DFT results

Rh8Co intermetallic [I4/mmm], (001)-oriented surface, 3.7 Å film by DFT-HSE06 (remark: not the ground state) => electronic density of states near the Fermi level (within about 0.2 eV) 0.455 states/eV per atom, spin polarisation in the vicinity of the Fermi level -44.90 %, largest on-site spin moment 2.304 μ_B
Zr5NiZn4 intermetallic [P4/mmm], (110)-oriented surface, 9.2 Å film by DFT-r2SCAN => vacuum work function 4.04 eV
Y4Zn3Sn intermetallic [R-3m], (10-10)-oriented surface, 5.8 Å film by WC (remark: doubtful: it includes the strain energy of another functional's geometry) => specific surface energy 1.44 J m-2
Nb5Pd2 intermetallic [I4/mmm] by DFT-r2SCAN => electronic density of states near the Fermi level (within about 0.4 eV) 0.870 states/eV per atom
La2Sc2Ge2N [I4/mmm] by DFT-PBEsol => elastic stiffness constant C33 154.0 GPa, elastic stiffness constant C44 34.27 GPa, Poisson's ratio ν_H in the Hill approximation 0.244, polycrystalline longitudinal sound velocity 5.146 km/s, polycrystalline transverse sound velocity 2.994 km/s, elastic Debye temperature θ_D 356.1 K
W3VS4Se4 [P3m1], neutral v_W (next to 6 Se), 36-atom cell by HSE12 => net spin magnetic moment per cell 3.786 μ_B, largest on-site spin moment 1.203 μ_B
Pd2CuAl intermetallic [I4/mmm] by DFT-PBEsol => elastic Debye temperature θ_D 365.4 K
cesium palladium copper chloride Cs2PdCuCl6 [I4/mmm], S_Cl (next to 1 Cu), 1 in 24 by DFT (LDA) => electronic density of states near the Fermi level (within about 0.4 eV) 0.404 states/eV per atom
LaRu2GeSi [I4mm], (100)-oriented surface, 4.2 Å film by DFT-PBEsol => specific surface energy 2.03 J m-2
NaICl2 [P63/mmc], Se substituting for I, 1 in 8 by DFT-r2SCAN => unit-cell parameter a 4.316 angstrom, c lattice constant 15.59 angstrom, mean distance between the dopant and its 2 nearest neighbours 2.445 angstrom, atomic volume change ΔΩ/Ω_0 -2.030 %
α-OsP4, (010)-oriented surface, 14.0 Å film by HISS (remark: doubtful: it includes the strain energy of another functional's geometry) => specific surface energy 1.88 J m-2
TaNbWCo9 intermetallic [Amm2], neutral Ta_Co (next to 8 Co, 2 Nb, 1 Ta and 1 W), 24-atom cell by DFT-PBEsol => electronic density of states near the Fermi level (within about 0.4 eV) 0.898 states/eV per atom